{"formula": "monoclinic ZrO₂", "case": "Sn incorporated on the Zr sublattice", "xc": "DD-RSH-CAM", "nearest-neighbor Sn-O distance (charge state 0) [angstrom]": 2.03, "magnitude of the Sn displacement from its lattice site for defect charge 0 [angstrom]": 0.06, "nearest-neighbor Sn-O distance (charge state -2) [angstrom]": 2.14, "magnitude of the Sn displacement from its lattice site for defect charge -2 [angstrom]": 0.16}